LDA run on polar orthorhombic ZrO2 (space group Pca2_1) with 6.25% of the cations replaced by Zn and 6.25% by Mo, stress-free, one Zr28Zn2Mo2O64 SQS, monodomain, 1 = long axis, 3 = polarization direction with fluorite as the nonpolar reference (remark: not checked against measurements) finished: piezoelectric constant d33 = -3.4 pm/V, piezoelectric constant d31 = -2.9 pm/V, piezoelectric constant d32 = -3.0 pm/V, piezoelectric constant d15 = -2.5 pm/V, piezoelectric constant d24 = 11.3 pm/V, piezoelectric constant d33,f of a clamped film (along c) = -5.30 pm/V
LDA run on polar orthorhombic HfO2 (space group Pca2_1) with 6.25% of the cations replaced by Sr and 6.25% by W, stress-free, one Hf28Sr2W2O64 SQS, monodomain, 1 = long axis, 3 = polarization direction with fluorite as the nonpolar reference (remark: not checked against measurements) finished: piezoelectric constant d33 = -3.1 pm/V, piezoelectric constant d31 = -2.4 pm/V, piezoelectric constant d32 = -1.4 pm/V, piezoelectric constant d15 = -1.6 pm/V, piezoelectric constant d24 = 8.6 pm/V, piezoelectric constant d33,f of a clamped film (along c) = -4.42 pm/V
PBEsol run on polar orthorhombic (Pca21) HfO2 with La on 3.12% of the cation sites and P on 3.12% of the cation sites, stress-free, one quasi-random Hf30LaPO64 cell, single domain, axis 1 the long one and 3 along the polarization as counted from fluorite (remark: not checked against measurements) finished: piezoelectric constant d33 = -1.4 pm/V, piezoelectric constant d31 = -3.7 pm/V, piezoelectric constant d32 = -1.8 pm/V, piezoelectric constant d15 = -2.0 pm/V, piezoelectric constant d24 = 8.5 pm/V, piezoelectric constant d33,f of a clamped film (along c) = -3.27 pm/V
LDA run on polar orthorhombic (Pca21) ZrO2 with Si on 3.12% of the cation sites and Sn on 3.12% of the cation sites, stress-free, one quasi-random Zr30SiSnO64 cell, single domain, axis 1 the long one and 3 along the polarization as counted from fluorite (remark: not checked against measurements) finished: piezoelectric constant d33 = -3.7 pm/V, piezoelectric constant d31 = -3.2 pm/V, piezoelectric constant d32 = -3.1 pm/V, piezoelectric constant d15 = -4.1 pm/V, piezoelectric constant d24 = 11.6 pm/V, piezoelectric constant d33,f of a clamped film (along c) = -5.65 pm/V
HSE06 run on polar orthorhombic (Pca21) Hf0.75Zr0.25O2 with Mg on 6.25% of the cation sites and compensating vacancies on 3.12% of the O sites, stress-free, one quasi-random Hf23Zr7Mg2O62 cell, single domain, axis 1 the long one and 3 along the polarization as counted from fluorite (remark: not checked against measurements) finished: piezoelectric constant d33 = -0.8 pm/V, piezoelectric constant d31 = -2.2 pm/V, piezoelectric constant d32 = -1.7 pm/V, piezoelectric constant d15 = -1.0 pm/V, piezoelectric constant d24 = 6.8 pm/V, piezoelectric constant d33,f of a clamped film (along c) = -1.86 pm/V